First-principles data

a CuLaBaTe3(0 0 1) slab in Cmcm, orthorhombic was studied in r2SCAN+rVV10 (remark: perhaps lowered by a distortion), where its E_surf equals 0.58 J/m^2.
Within r²SCAN, a Nb3CP(1 3 0) slab in Cmcm, orthorhombic is found to have an E_surf of 1.56 J/m^2.
a MoNaN2(0 1 1) slab in Pbca, orthorhombic was studied in r²SCAN, where its E_surf equals 0.69 J/m^2.
The (10-14) surface of ZrRh3Ge2 in P63/mmc was studied in r²SCAN, where its E_surf equals 1.74 J/m^2.